Computed values

RaSbO2I in Cmcm was studied in r²SCAN+rVV10, where its theoretical band gap equals 2.78 eV.
Within r²SCAN, AgAuGa2S4 in I-4 is found to have a theoretical band gap of 0.93 eV.
Mg5O4(OH)2 in P-3m1 was studied in HSE, where its theoretical band gap equals 6.01 eV.
Within HSE, CuHgPu2O8 in Pm is found to have a theoretical band gap of 2.41 eV.
Within HSE, NdYBr3 in C2/m (remark: 4f levels left out) is found to have a theoretical band gap of 1.05 eV.
Within HSE, CuScTe2 in P3m1 is found to have a theoretical band gap of 0.83 eV.
Within r²SCAN, Y2AlSn in Amm2 is found to have a theoretical band gap of 0.00 eV.
Within HSE, C18H16 in P2_1/c is found to have a theoretical band gap of 2.32 eV.
NiMnCr2O6 in R3 was studied in r²SCAN+U, where its theoretical band gap equals 1.69 eV.
Li7Ca2CuN4 in Imm2 was studied in r²SCAN, where its theoretical band gap equals 0.56 eV.
Ba2CoO4 in Cmcm was studied in r²SCAN+U, where its theoretical band gap equals 1.84 eV.
CuH10C10P2O2I in C2 was studied in HSE, where its theoretical band gap equals 3.01 eV.